Calculations on the Sc_Zn defect in zinc telluride (substituted fraction x = 1/16) with TASK yield a theoretical width of the largest electronic gap close to EF of 2.310 eV and a theoretical ε(lowest unoccupied) − ε(highest occupied) of 0.000 eV. Experiment gives undoped ZnTe (zincblende, F-43m) a band gap of 2.28 eV (300 K). With PBEsol, we obtain for Sr2MgS2I2 (No. 139) a C33 of 60.96 GPa, a C44 of 11.46 GPa, a frequency of the highest optical mode at Γ in the computed cell of 402.6 cm^-1, a ν (Hill average) of 0.288, an isotropic aggregate VP of 3.870 km s⁻¹ and a shear sound speed (polycrystalline) of 2.110 km s⁻¹. With HSEsol, we obtain for the (100) surface of AgCu2Al4 (I4mm) (5.5 Å film) (remark: doubtful: the cells may differ in a second way, such as a distortion that only some of them made, so their differences needn't come from the stated change) an electron work function of 4.0 eV. With r²SCAN, we obtain for S substituting for N in Ti4InGeN2 (P-6m2) (1 in 8) a substitution energy E_sub of 2.2 eV. Calculations on a 2D sheet of HgTeSe2 (No. 12) (thickness of 3 layers) with HSE06+D3 yield an average nearest-neighbour interatomic distance of 2.570 Å, a geometric thickness (center to center of the outermost atoms) of 10.38 Å and an average spacing between adjacent layers of 3.881 Å. With HSE06, we obtain for the (010) potassium hexafluoroarsenate surface (No. 12) (t_film = 11.5 Å) a theoretical lowest direct bandgap of 8.424 eV. With PBEsol, we obtain for the (100) surface of AgAlS2 (Pna21) (9.9 Å film) an E_vac − E_CBM of 4.3 eV. Calculations on the Lu_Cr defect in chromium (No. 229) (substituted fraction x = 1/32) with r2SCAN+SOC yield a DOS near EF (about ±0.4 eV) of 0.642 states/eV per atom. Calculations on americium(II) iodide (No. 14) with PBEsol yield a shortest interatomic distance of 3.179 Å. With PBEsol+SOC, we obtain for Ho2SbO2 (No. 139) a DOS near EF (about ±0.2 eV) of 1.497 states/eV per atom, a maximum local spin moment of 3.632 Bohr magnetons and a max. abs. orbital moment on a single atom of 3.763 Bohr magnetons. With r²SCAN, we obtain for the Va_Cs⁰ defect in CsCu4S3 (No. 123) (32-atom supercell) a mean radial displacement of the defect's first coordination shell (positive outward) of -0.003 Å and a largest displacement magnitude among host-lattice atoms of 0.042 Å. With HSE06, we obtain for the (100) TiV6Mn2 surface (No. 12) (t_film = 13.2 Å) a DOS near EF (about ±0.2 eV) of 0.676 states/eV per atom. Calculations on Au substituting for Ag in K3Ag2F7 (Ccce) (1 in 4) with PBEsol (remark: doubtful) yield a substitution energy E_sub of 1.0 eV. With r²SCAN, we obtain for the Ta_Nb defect (site 1 of 2) in Hf2ZrNb2S10 (No. 156) (substituted fraction x = 1/6) (remark: doubtful: it includes the strain energy of another functional's geometry) a substitution energy E_sub of 0.0 eV. With PBEsol, we obtain for the Al_Si defect (next to 1 Mo, 5 Si and 4 W) in W3MoSi8 (No. 65) (substituted fraction x = 1/16) a DOS near EF (about ±0.4 eV) of 0.196 states/eV per atom. With r²SCAN, we obtain for Y2Pt3CuGa4 (No. 115) a cell parameter a of 4.124 Å and a length of lattice vector c of 10.63 Å. With HSE12s, we obtain for Mn2FePtNi8 (No. 8) (remark: doubtful: the run may have ended in a false, metastable or unconverged electronic or spin state) a DOS near EF (about ±0.4 eV) of 0.178 states/eV per atom, a spin polarisation in the vicinity of the Fermi level of -1.59 % and a maximum local spin moment of 4.198 Bohr magnetons. With PBEsol, we obtain for HgCu4P2 (C2/m) a theoretical E_gap of 0.0 eV. Calculations on Nb2C (Pnma) with PET-OMat-S (machine-learned potential) yield a formation energy of -0.5 eV/atom. As measured, Nb2C (α, orthorhombic) has a formation enthalpy of -186.3 kJ/mol. With MACE-MPA-0 (machine-learned potential), we obtain for YAlSi2 (No. 164) a frequency of the lowest Γ-point optical mode (negative values denote imaginary frequencies) of 91.12 cm^-1. With N12, we obtain for the (11-20) Sc2CS surface (No. 194) (t_film = 6.8 Å) (remark: doubtful: it includes the strain energy of another functional's geometry) a specific surface energy of 1.5 J/m^2. With r2SCAN-L, we obtain for the (0001) RhPd3As8 surface (No. 148) (t_film = 6.9 Å) (remark: doubtful: it includes the strain energy of another functional's geometry) a specific surface energy of 1.2 J/m^2. With PBEsol, we obtain for the Va_Ta⁰ defect (site 1 of 2) in HfTa2V3C6 (No. 99) (pure-element reservoirs, 48-atom supercell) an E_f of 5.1 eV. With PBEsol, we obtain for Mg4La3Sc (P4/mmm) a C33 of 50.31 GPa, a C44 of 40.70 GPa and a ν (Hill average) of 0.274.